First-principles data

OH-terminated amorphous SiO$_2$ (4.1 OH nm⁻²), reaction O-H* + AlMe2(OiPr) → O-AlMe(OiPr)* + CH4 (AlMe2(OiPr) = isopropoxodimethylaluminium) at a full inhibitor layer of (dimethylamino)trimethylsilane (bound by SiMe3(NMe2) + H* → SiC3H9* + C2H7N; 2.8 per nm²), less one molecule per cell,, 1.45 nm² cell by r2SCAN+rVV10 (remark: an unconfirmed saddle; one patch of a glass that a learned potential made; the slab has a lower form) → r‡(H–C) for the reacting atoms 1.55 Å, r‡(Al–O) for the reacting atoms 1.89 Å, r‡(O–H) for the reacting atoms 1.16 Å, r‡(Al–C) for the reacting atoms 2.06 Å